Computed values

Crystal  Case  Method  Remark  C_Q (e²qQ/h) of ¹⁷O [MHz]
amorphous In-Ga-Zn oxide (In:Ga:Zn = 2:3:1)  O atom (bonded to 1 In, 1 Ga and 1 Zn at 1.84 to 2.22 Å), defect-free, quenched sample 1  r²SCAN with semicore states  such values missed their lab check; a learned potential made the glass  5.04